Calculated properties

1. Ru(0001)-(2×2) with 0.25 ML of O in hcp sites, surface Ru atom (bonded to H and 9 Ru; 1.2 Å below the adsorbate-free surface's top heavy atom; one of 3 alike) beside intact adsorbed Hf(NEt2)4, coverage = 0.57/nm2: r²SCAN ΔSCF on r²SCAN+rVV10 geometries (remark: its lab check passed, but had no case like this) EB(Ru 3d5/2) (EF = 0, calibrated to one experimental line) 279.58 eV, ΔBE(Ru 3d5/2) vs. the substrate peak -0.42 eV, initial-state component of the Ru 3d5/2 binding energy shift with respect to the substrate line -0.40 eV, relaxation contribution to the Ru 3d5/2 chemical shift with respect to the substrate peak -0.02 eV